## MnCr₂WO₈ (100) surface (space group Cmmm), 9.5 Å film
PBEsol results
remark: not the ground state
surface energy σ: 1.1 J m-2

## HfMnIr₂ (110) surface (space group Fm3̄m), 6.7 Å film
PBEsol+SOC results
density of electronic states g(E) within roughly 0.2 eV on either side of the Fermi level: 0.771 states/eV per atom
maximum spin magnetic moment on a single atom: 3.873 Bohr magnetons
largest magnitude of the atomic orbital moment μ_L: 0.104 Bohr magnetons

## Mn₃Fe, thin (0001)-oriented layer, about 12 Å thick ({0001} on the underlying hexagonal axes), with Sn for the outermost Fe
HSE06 results
density of electronic states g(E) within roughly 0.2 eV on either side of the Fermi level: 0.555 states/eV per atom

## PdCo₂NiGe₂ (space group P3m1)
HSE06 results
density of electronic states g(E) within roughly 0.2 eV on either side of the Fermi level: 0.247 states/eV per atom
spin polarization around the Fermi energy: -13.44 %
maximum spin magnetic moment on a single atom: 1.817 Bohr magnetons

## TiNi₃Zn₂ (space group P3̄m1)
PBEsol results
compression modulus: 176 GPa

## MgNb₂Ir₃ (space group P4/mmm), neutral iridium on the magnesium site, 24-atom cell
LDA results
density of electronic states g(E) within roughly 0.4 eV on either side of the Fermi level: 0.923 states/eV per atom

## Y3AlO6 (space group R-3), neutral Y interstitial, 40-atom cell
r²SCAN results
theoretical largest gap near E_F: 3.655 eV
theoretical energy gap between occupied and unoccupied states: 0.438 eV

## Ba2SrSeO6 (space group Fm-3m), (110) surface, 8.8 Å film
HSE06 results
theoretical VBM–CBM gap: 3.0 eV

## AgTlS₂ (space group C2/m)
PBEsol results
density of electronic states g(E) within roughly 0.4 eV on either side of the Fermi level: 0.461 states/eV per atom
VRH shear modulus G: 20.46 GPa
Hill-averaged Young's modulus: 56.44 GPa
VRH Poisson's ratio: 0.379
polycrystalline longitudinal elastic wave velocity v_l: 3.661 km s⁻¹
transverse elastic wave velocity in the polycrystal: 1.614 km s⁻¹

## Ti₂V₈GeSi₅ (space group P1)
r²SCAN results
lattice constant a: 4.694 Å
b lattice parameter: 7.136 Å
lattice parameter c: 7.136 Å

## Y₂LuAlO₆ (space group R3̄), neutral missing oxygen atom, 30-atom cell, from the pure elements
r²SCAN results
E_f: 7.0 eV

## In₄AsSb₃ (space group Pm)
HSE06 results
theoretical energy gap between occupied and unoccupied states: 0.000 eV

## titanium orthosilicate (010) surface (space group P2₁/c), 8.8 Å film
r²SCAN results
surface energy σ: 0.9 J m-2

## BaPtBi (space group P6̄m2), barium-site lanthanum, 1 in 8
SOGGA results
substitutional energy: -0.4 eV

## KHBr₂ (112̄0) surface (space group P6₃/mmc), 10.2 Å film
r²SCAN+rVV10 results
conduction band minimum below the vacuum level: 1.6 eV

## Cd₂SnSe₄ (space group I4̄2m), cadmium-site zinc, 1 in 10
RS-DDH results
theoretical largest gap near E_F: 2.091 eV
theoretical energy gap between occupied and unoccupied states: 2.091 eV